[PBEsol on r2SCAN+rVV10 geometries] (Al + Cl)-doped rutile TiO₂ (8-f.u. cell, 2 Ti replaced with Al, 2 O replaced with Cl), lowest-energy config. found, stress = 0, SG Cm, ideal rutile axes, a ≤ b (remark: this method missed its lab check): a-axis high-frequency permittivity ε∞ = 5.32, electronic dielectric constant ε∞ along b = 5.32, optical-frequency dielectric constant for E ∥ c = 6.50
[PBEsol] a (110) superlattice of rutile TiO2 and GeO2, 3 and 1 cation planes in turn, stress-free, space group Pmmm, the ideal rutile cell's axes a ≤ b (remark: the same calculation in PBEsol on the r2SCAN+rVV10 structure missed its lab check): a-axis high-frequency permittivity ε∞ = 6.48, electronic dielectric constant ε∞ along b = 6.48, optical-frequency dielectric constant for E ∥ c = 7.84
[PBEsol] TiO₂ (rutile), commensurately strained (001) film on SnO₂, I4̄ structure, indexed on the ideal rutile cell with a ≤ b (remark: the same calculation in PBEsol on the r2SCAN+rVV10 structure missed its lab check): a-axis high-frequency permittivity ε∞ = 6.22, electronic dielectric constant ε∞ along b = 6.22, optical-frequency dielectric constant for E ∥ c = 8.21
[PBEsol] Ruddlesden–Popper (RP) compound Sr₄Ti₃O₁₀, (001) film at 0% biaxial strain, space group Cmce, the ideal Ruddlesden-Popper cell's axes a ≤ b (remark: the same calculation in PBEsol on the r2SCAN+rVV10 structure missed its lab check): a-axis high-frequency permittivity ε∞ = 5.74, electronic dielectric constant ε∞ along b = 5.74, optical-frequency dielectric constant for E ∥ c = 5.51
[PBEsol] anatase TiO₂ supercell of 8 formula units with 2 Ti replaced by Ga and 2 Li added interstitially, most stable of the configurations tested, unstressed P1̄ structure, axes as in ideal anatase with a ≤ b (remark: the same calculation in PBEsol on the r2SCAN+rVV10 structure missed its lab check): a-axis high-frequency permittivity ε∞ = 6.17, electronic dielectric constant ε∞ along b = 5.79, optical-frequency dielectric constant for E ∥ c = 5.54
[LDA] (110)-stacked superlattice of MgO and BeO, both in the sodium chloride structure, 7 and 1 cation planes in turn, stress-free, space group Pm, pseudocubic axes a ≤ b (remark: the same calculation in PBEsol on the r2SCAN+rVV10 structure missed its lab check): a-axis high-frequency permittivity ε∞ = 3.11, electronic dielectric constant ε∞ along b = 3.11, optical-frequency dielectric constant for E ∥ c = 3.11
[LDA] Ti-site-substituted CaTiO₃ in the perovskite structure (7 Zr per 8 f.u.), one quasi-random supercell, stress: none, space group: P1̄, pseudocubic axes: a ≤ b ≤ c (remark: the same calculation in PBEsol on the r2SCAN+rVV10 structure missed its lab check): a-axis high-frequency permittivity ε∞ = 4.80, electronic dielectric constant ε∞ along b = 4.87, optical-frequency dielectric constant for E ∥ c = 4.90
[LDA] rutile TiO₂ with 1 Ti replaced by Zr in a supercell of 8 formula units, coherent (101) epilayer on RuO₂ substrate, SG P1, ideal rutile crystal axes (remark: the same calculation in PBEsol on the r2SCAN+rVV10 structure missed its lab check; for one orientation of the dopants): a-axis high-frequency permittivity ε∞ = 7.26, electronic dielectric constant ε∞ along b = 7.00, optical-frequency dielectric constant for E ∥ c = 8.22
[PBEsol on r2SCAN+rVV10 geometries] rutile TiO₂ with 1 Ti replaced by Zr in a supercell of 8 formula units, pseudomorphic (110) film on SnO₂, Cm symmetry, referred to the ideal rutile axes with a ≤ b (remark: this method missed its lab check; functionals give different space groups; for one orientation of the dopants): a-axis high-frequency permittivity ε∞ = 6.46, electronic dielectric constant ε∞ along b = 6.46, optical-frequency dielectric constant for E ∥ c = 7.20
[PBEsol] TiO₂ (rutile), (111) epilayer, strain = 50% of the pseudomorphic value on MoO₂, SG C2/c, ideal rutile axes a ≤ b (remark: the same calculation in PBEsol on the r2SCAN+rVV10 structure missed its lab check): a-axis high-frequency permittivity ε∞ = 6.80, electronic dielectric constant ε∞ along b = 6.80, optical-frequency dielectric constant for E ∥ c = 8.52
[LDA] rutile TiO2 with 2 Sc for Ti and 1 O vacancy in 8 formula units, lowest arrangement found, (110) film clamped to the lattice of MoO2, space group Cm, the ideal rutile cell's axes a ≤ b (remark: the same calculation in PBEsol on the r2SCAN+rVV10 structure missed its lab check; for one orientation of the dopants): a-axis high-frequency permittivity ε∞ = 5.25, electronic dielectric constant ε∞ along b = 5.20, optical-frequency dielectric constant for E ∥ c = 6.09
[PBEsol] rutile-type TiO₂ with 2 substitutional Y on the Ti sublattice and 1 vacancy on the O sublattice per 8-formula-unit cell, film orientation: (101), in-plane lattice: clamped to SnO₂, space group: P1, configuration: lowest in energy found, axes: ideal rutile cell (remark: the same calculation in PBEsol on the r2SCAN+rVV10 structure missed its lab check): a-axis high-frequency permittivity ε∞ = 5.31, electronic dielectric constant ε∞ along b = 5.29, optical-frequency dielectric constant for E ∥ c = 5.90
[LDA] Ruddlesden-Popper Ba3Zr2O7, (001) film at -2% biaxial strain, space group Ccce, the ideal Ruddlesden-Popper cell's axes a ≤ b (remark: the same calculation in PBEsol on the r2SCAN+rVV10 structure missed its lab check): a-axis high-frequency permittivity ε∞ = 4.68, electronic dielectric constant ε∞ along b = 4.68, optical-frequency dielectric constant for E ∥ c = 4.73
[PBEsol on r2SCAN+rVV10 geometries] LaLuO₃ perovskite, space group Pnma, zero stress, pseudocubic axes with a ≤ b ≤ c (remark: this method missed its lab check): a-axis high-frequency permittivity ε∞ = 4.52, electronic dielectric constant ε∞ along b = 4.71, optical-frequency dielectric constant for E ∥ c = 4.71
[PBEsol on r2SCAN+rVV10 geometries] anatase TiO2 with 1 Er for Ti and 1 interstitial H in 8 formula units, lowest arrangement found, stress-free, space group Cm, the ideal anatase cell's axes a ≤ b (remark: this method missed its lab check): a-axis high-frequency permittivity ε∞ = 5.95, electronic dielectric constant ε∞ along b = 6.24, optical-frequency dielectric constant for E ∥ c = 5.64
[PBEsol on r2SCAN+rVV10 geometries] perovskite-type SrTiO₃ in which zinc replaces 1 of the titanium atoms and lanthanum replaces 2 of the strontium atoms in 8 formula units, most stable configuration found, fully relaxed, P1 symmetry, pseudocubic a ≤ b ≤ c (remark: this method missed its lab check): a-axis high-frequency permittivity ε∞ = 5.90, electronic dielectric constant ε∞ along b = 5.97, optical-frequency dielectric constant for E ∥ c = 5.93